First-principles data

With N12, we obtain for a neutral Ta vacancy defect in Mo3NbTa2 in P4/mmm (24-atom cell) a DOS within ~0.4 eV of E_F of 0.868 states/eV per atom.
Calculations on a neutral Au vacancy in Pd2AuIn in P4/mmm (32-atom cell) with r²SCAN yield a mean radial displacement of the defect's first coordination shell (positive outward) of -0.048 Å and a max. displacement of host atoms of 0.099 Å.
With rMS-RPBEl, we obtain for Ca2N5W2 in C2/m a calculated E_gap of 0.00 eV.
Calculations on a substitutional S impurity at the Ni site (site 1 of 2) in BaNi4O8 in R-3m (1 in 8) with GGA-PBEsol yield a substitution energy E_sub of 0.06 eV.
Calculations on CsCdBiBr6 in P312 with PET-OMAD-S (machine-learned potential) (remark: without LO-TO splitting) yield a top zone-centre optical mode of 159 1/cm.
With GGA-PBEsol, we obtain for Ti2NbIn in P4/mmm a Debye temperature from elastic wave velocities of 353.8 K.
With r²SCAN, we obtain for a (100)-oriented ordered Ga0.2Al0.8P0.2Sb0.8 surface in Imm2 (4.3 Å film) an E_vac − E_CBM of 3.67 eV.
Calculations on Li3AcAsP in C2/m with r²SCAN yield a bulk elastic modulus of 53 GPa.
With r2SCAN+rVV10, we obtain for CoFeNi3 in I4mm a DOS within ~0.2 eV of E_F of 0.885 states/eV per atom, a degree of spin polarisation around E_F of -70.52 % and a largest on-site spin moment of 2.931 Bohr magnetons.
Calculations on a substitutional Au impurity at the Ru site in CoIrRu in I4mm (1 in 9) with GGA-PBEsol yield a substitution energy E_sub of 0.76 eV.
With HSE, we obtain for AgMo3 in Cmmm a DOS within ~0.2 eV of E_F of 0.502 states/eV per atom and an average Fermi velocity of 6.948 10⁵ m/s.
Calculations on neutral H at an interstitial site in Li4NpO5 in I4/m (30-atom cell, from the pure elements) with r²SCAN (remark: doubtful: it includes the strain energy of another functional's geometry) yield a formation energy E_f of 0.46 eV.